Simulation summary

When InTi (space group Pmma) is calculated with TPSS, the density of electronic states g(E) within roughly 0.4 eV on either side of the Fermi level is 1.089 states/eV per atom.
We ran DFT-LDA on AlGaSe4Y6 (space group C2/m) (+1.5% isotropic strain within the (001) plane) and found that its density of electronic states g(E) within roughly 0.4 eV on either side of the Fermi level is 0.303 states/eV per atom, its E_strain is 3.760 meV/atom and its average in-plane stress (tensile positive) is 1.680 GPa.
We ran HSE06 hybrid DFT on CaGe4Ir4Sr (space group Cmmm) and found that its density of electronic states g(E) within roughly 0.4 eV on either side of the Fermi level is 0.219 states/eV per atom, its Voigt–Reuss–Hill shear modulus is 80.07 GPa, its Young's modulus (Voigt–Reuss–Hill average) is 196.9 GPa, its highest Gamma-point phonon wavenumber of the calculated cell is 267.1 cm⁻¹, its excess enthalpy over a mechanical mixture of I4/mmm SrIr2Ge2 and I4/mmm CaIr2Ge2 is 3.184 meV/atom and its Poisson's ratio from the Hill-averaged bulk and shear moduli is 0.230.
When Co3V (space group Pm-3m) is calculated with r2SCAN+rVV10, the density of electronic states g(E) within roughly 0.4 eV on either side of the Fermi level is 0.783 states/eV per atom.
We ran GGA-PBEsol on GeNi2SbY (space group Fmm2) and found that its density of electronic states g(E) within roughly 0.4 eV on either side of the Fermi level is 0.546 states/eV per atom and its highest Gamma-point phonon wavenumber of the calculated cell is 274.0 cm⁻¹.
We ran WC on Rh10SnPb (space group C2/m) and found that its density of electronic states g(E) within roughly 0.4 eV on either side of the Fermi level is 1.257 states/eV per atom.
When Co3Ni (space group P-6m2) is calculated with vdW-DF-C09, the density of electronic states g(E) within roughly 0.4 eV on either side of the Fermi level is 1.064 states/eV per atom, the spin polarization P close to the Fermi level is -57.08 % and the highest spin moment of any atom is 1.597 Bohr magnetons.
When WTiMo2Te8 (space group Pmm2) (at 2 GPa) is calculated with DFT-LDA, the density of electronic states g(E) within roughly 0.4 eV on either side of the Fermi level is 0.447 states/eV per atom.